Within DFT-r2SCAN, the (010) surface plane of AuNi3Sn3 [Cm, monoclinic] (8.0 Å film) is found to have a surface energy of 1.22 J/m2.

Within DFT-r2SCAN, the (001) surface plane of Au2TiZn2 [Cmcm, orthorhombic] (6.5 Å film) is found to have a surface energy of 1.33 J/m2.

Within HISS, the (10-10) surface plane of Al4Fe7Ga [P-3m1, trigonal] (7.0 Å film) (remark: doubtful: it includes the strain energy of another functional's geometry) is found to have a surface energy of 1.84 J/m2.

Within DFT-PBEsol, the (010) surface plane of LaSb2 [P21/c, monoclinic] (14.5 Å film) is found to have a surface energy of 0.73 J/m2.

The (100) surface plane of Ga4LaSc2 [Immm, orthorhombic] (8.1 Å film) was studied in HSE03 (remark: doubtful: it includes the strain energy of another functional's geometry), where its surface energy equals 1.36 J/m2.

The (100) surface plane of CoYb3 [Pnma, orthorhombic] (7.1 Å film) was studied in HISS (remark: doubtful: it includes the strain energy of another functional's geometry), where its surface energy equals 0.51 J/m2.

Within DFT-PBEsol, the (100) surface plane of Au2Ga2Y [P4/nmm, tetragonal] (4.3 Å film) (remark: doubtful: the cells may differ in a second way, such as a distortion that only some of them made, so their differences needn't come from the stated change) is found to have a surface energy of 1.11 J/m2.

The (11-20) surface plane of Cl6NbRb [R-3m, rhombohedral] (19.2 Å film) was studied in DFT-PBEsol (remark: doubtful: this method may have relaxed the cell to another structure than the given one), where its surface energy equals 0.03 J/m2.

The (100) surface plane of Ag2BGaO4 [I-4, tetragonal] (4.8 Å film) was studied in DFT-PBEsol, where its surface energy equals 0.67 J/m2.

The (10-10) surface of FePt5 [P-62m] (8.2 Å film) was studied in DFT (LDA) (remark: doubtful: it includes the strain energy of another functional's geometry), where its surface energy equals 2.69 J/m2.

The (10-10) surface plane of Ca2Cu3Ga [P63/mmc, hexagonal] (4.6 Å film) was studied in DFT-PBEsol, where its surface energy equals 0.85 J/m2.

The (110) surface plane of Ag2GeHgS2Te2 [Fmm2, orthorhombic] (12.0 Å film) was studied in DFT-r2SCAN, where its surface energy equals 0.22 J/m2.

The (10-10) surface plane of Al5PdY3 [P-62m, hexagonal] (6.0 Å film) was studied in r2SCAN+SOC, where its surface energy equals 1.53 J/m2.

The (100) surface plane of PdTa2 [Fmmm, orthorhombic] (12.7 Å film) was studied in r2SCAN+SOC (remark: doubtful: it includes the strain energy of another functional's geometry), where its surface energy equals 2.72 J/m2.

The (110) surface of Sc4PtIn3 [P4/mmm] (11.4 Å film) was studied in DFT-HSE06 (remark: doubtful: it includes the strain energy of another functional's geometry), where its surface energy equals 1.02 J/m2.

Within DFT-r2SCAN, the (101) surface plane of AsHf4Ir [P4/mcc, tetragonal] (8.4 Å film) is found to have a surface energy of 1.87 J/m2.

The (10-10) surface of Zr2Ni4GaSb [P-3m1] (7.1 Å film) was studied in DFT-HSE06 (remark: doubtful: it includes the strain energy of another functional's geometry), where its surface energy equals 2.23 J/m2.

The (010) surface plane of Au4Ba3Cu2 [C2/m, monoclinic] (4.6 Å film) was studied in DFT-r2SCAN, where its surface energy equals 0.78 J/m2.

Within optB88-vdW, the (100) surface plane of PtTa8 [I4/mmm, tetragonal] (19.2 Å film) (remark: doubtful: it includes the strain energy of another functional's geometry) is found to have a surface energy of 3.30 J/m2.

Within TM, the (100) surface plane of Al2InN3 [Imm2, orthorhombic] (9.6 Å film) is found to have a surface energy of 2.07 J/m2.

The (101) surface plane of CrIr [P4/mmm, tetragonal] (10.7 Å film) was studied in LDA (VWN) (remark: doubtful: it includes the strain energy of another functional's geometry), where its surface energy equals 2.97 J/m2.

The (100) surface plane of GeHfO4 [P-421m, tetragonal] (11.6 Å film) was studied in DFT-HSE06, where its surface energy equals 1.00 J/m2.

Within DFT-HSE06, the (11-20) surface plane of ClHOSr [P63mc, hexagonal] (4.1 Å film) is found to have a surface energy of 0.41 J/m2.

The (10-10) surface plane of Co5Mo [P-62m, hexagonal] (7.5 Å film) was studied in DFT-r2SCAN, where its surface energy equals 2.63 J/m2.